First-principles data

With DFT-r2SCAN, we obtain for CoTi3O7 [P-1] a maximum local moment m_max of 2.48 μ_B, a μ_0M_s of 0.00 T and a magnetic energy difference ΔE = E_other − EFM (lowest-energy other order) of -8 meV per magnetic atom.
With DFT-HSE06, we obtain for MnGeO3 [I41/a] (remark: the magnetic order is undecided) a maximum local moment m_max of 4.37 μ_B, a μ_0M_s of 0.00 T and a magnetic energy difference ΔE = E_other − EFM (lowest-energy other order) of -11 meV per magnetic atom. As measured, MnGeO3 (orthopyroxene (enstatite type), Pbca) has an ordered moment of 4.37 μB (for Mn, 1.1 K, first Mn sublattice, neutron diffraction).